Calculated properties

Within r²SCAN with HSE06 band edges, Li_{Sr} in SrCaSn [Pnma] (growth conditions most conducive to defect formation) is found to have a formation energy with Fermi level at valence band top (charge 0) of 1.06 eV and a formation energy with Fermi level at valence band top (charge -1) of 1.07 eV.